rMS-RPBEl run on V6TaMo (P4/mmm, #123) finished: near-Fermi-level density of states (DOS, window half-width ≈ 0.2 eV) = 1.629 states/eV per atom
G0W0+BSE run on carbon dioxide (R-3m, #166), P = 3 GPa finished: binding energy of the first direct exciton = 4.864 eV, energy of the lowest optically active exciton = 10.17 eV, refractive index at 589 nm including excitonic effects = 1.522 [experimental value: CO2 (solid, Pa-3) at ambient pressure: refractive index 1.41 (at 589 nm)]
optB86b-vdW run on TiW2CN2 (Cm, #8) (remark: doubtful: it includes the strain energy of another functional's geometry) finished: ΔE_f = -0.90 eV/atom
r²SCAN+rVV10 run on Hf4Mn (I4/m, #87) finished: ΔE_f = 0.00 eV/atom
r²SCAN+D3(BJ) run on ordered Ba0.5Sr0.25Ca0.25O (P2/m, #10), +5.4% shear deformation between [100] and [010] finished: total (electronic + ionic) dielectric constant = 49.8
PET-OMAD-S (machine-learned potential) run on Ga7P4Sb3 (R3m, #160) (remark: without LO-TO splitting) finished: top zone-centre optical mode = 355 cm⁻¹
PBEsol run on SnTa2O6 (C2/c) finished: highest Gamma-point phonon wavenumber of the calculated cell = 902.8 cm⁻¹
GW (G0W0@PBEsol) run on ordered Mg0.2Hg0.4Cd0.4S (Imm2, #44), at the lattice parameters of MgHg2Zn2S5 finished: theoretical minimum direct band gap = 1.386 eV
PBEsol run on ZnWN2 (P6_3/mmc, #194) finished: mean atomic volume = 9.8 Å³ per atom
PBEsol run on LaCeNi2O6 (R32, #155) finished: highest Gamma-point phonon wavenumber of the calculated cell = 575.1 cm⁻¹
PBEsol+DMFT run on Nb3Zn2 (I4/mmm) finished: largest screened d-shell local moment in the paramagnetic phase = 0.111 Bohr magnetons, largest instantaneous d-shell magnetic moment = 1.778 Bohr magnetons, m*/m_band = 1.095
MACE-MPA-0 (machine-learned potential) run on Hf3Rh3Ni2B (P-62m, #189) finished: ΔE_f = -0.78 eV/atom
MACE-MPA-0 (machine-learned potential) run on TaCu2Al (P4mm, #99) finished: Voigt–Reuss–Hill shear modulus = 62.14 GPa, E_Hill = 163.9 GPa, c11 = 218.9 GPa, c12 = 119.6 GPa, c13 = 128.8 GPa, c33 = 171.2 GPa
LDA run on Ta2WN3 (Amm2, #38) (remark: doubtful: it includes the strain energy of another functional's geometry) finished: ΔE_f = -1.45 eV/atom
PET-MAD-S 1.6 (machine-learned potential) run on ordered In0.75Ga0.25P0.5As0.5 (Amm2, #38), +1.12% shear deformation between [100] and [010] (remark: without LO-TO splitting) finished: top zone-centre optical mode = 320 cm⁻¹
PBEsol run on AuCu3-type YPd3 finished: bulk resistivity at room temperature = 10.4 μΩ·cm
HSE06 run on Li3TaSe4 (P-43m, #215), at the lattice parameters of Li3TaS4 finished: mean nearest-neighbour distance = 2.455 Å, mean distance d_avg of the 4 nearest atoms from the Se site = 2.521 Å
HSE06 run on HfVF6 (Fm-3m, #225) finished: maximum local spin moment = 2.455 Bohr magnetons
r²SCAN run on spinel cadmium indium oxide, -1.2% biaxial strain parallel to (111) finished: theoretical band-gap energy = 1.59 eV
HSE06 run on CuPO2 (I-42d, #122) (remark: doubtful: it relaxed to a cell whose proportions differ from the given one's by over 8%; without LO-TO splitting) finished: top zone-centre optical mode = 373 cm⁻¹
rVV10 run on Li2MgBr4 (Cmmm), +2.25% shear strain between [100] and [001] (remark: without LO-TO splitting) finished: top zone-centre optical mode = 337 cm⁻¹
PBEsol run on Gd2Ni2Si5Ge (Amm2) finished: near-Fermi-level density of states (DOS, window half-width ≈ 0.2 eV) = 0.327 states/eV per atom, DOS spin polarization near E_F = -12.67 %, Voigt–Reuss–Hill shear modulus = 64.62 GPa, E_Hill = 164.3 GPa, maximum local spin moment = 6.910 Bohr magnetons, Voigt-Reuss-Hill Poisson ratio ν_VRH = 0.271
PBEsol run on ordered Hf0.75Zr0.25O2 (P2/m, #10) finished: n_avg (long-wavelength limit, mean over directions) = 2.197
rSCAN run on K2HfH6 (P-62m, #189) finished: theoretical minimum direct band gap = 4.529 eV
PBEsol run on In2AlGaTe2Se2 (P1) finished: Voigt–Reuss–Hill shear modulus = 15.44 GPa, E_Hill = 38.14 GPa, highest Gamma-point phonon wavenumber of the calculated cell = 373.8 cm⁻¹, enthalpy of mixing ΔH_mix from the Cm end members In2AlGaSe4 and In2AlGaTe4 = 4.637 meV per atom, Voigt-Reuss-Hill Poisson ratio ν_VRH = 0.235, longitudinal wave speed c_L in a polycrystal = 2.832 km s⁻¹
PET-OMAD-S (machine-learned potential) run on anatase-type tin(IV) oxide finished: κ_l,avg (300 K) = 18.52 W/mK, lattice thermal conductivity perpendicular to the c axis at 300 K = 19.36 W/mK, κ_ph ∥ c at 300 K = 16.85 W/mK, average lattice thermal conductivity of the isotopically pure crystal at 300 K = 18.94 W/mK [experimental value: SnO2 (P42/mnm): thermal conductivity 30.3 W/(m K) (ceramic, 311 K, 98% SnO2, bulk density 6.62 g/cm3); SnO2 (rutile, P42/mnm): thermal conductivity 55 W/(m K) (in the basal plane); SnO2 (tetragonal, P42/mnm): thermal conductivity 51.4 W/(m K) (single crystal, along c, 298 K, laser flash)]
evGW0@PBEsol run on AuAlS2 (C2/c, #15), +0.75% biaxial strain parallel to (001) finished: theoretical band-gap energy = 1.36 eV
r²SCAN+rVV10 run on LiNi2P2 (I4/mmm, #139) finished: near-Fermi-level density of states (DOS, window half-width ≈ 0.2 eV) = 0.493 states/eV per atom
LDA run on Sb2S2Te (R3m, #160) finished: CBM effective mass = 0.21 m_0
PBEsol run on ordered In0.6Al0.4N (Imm2, #44) finished: ΔE_f = -0.53 eV/atom
HSE06 run on ScAuPtZn (F-43m, #216) finished: ΔE_f = -0.85 eV/atom
PBEsol run on SnTi3CGe3 (P3m1, #156) finished: ΔE_f = 0.34 eV/atom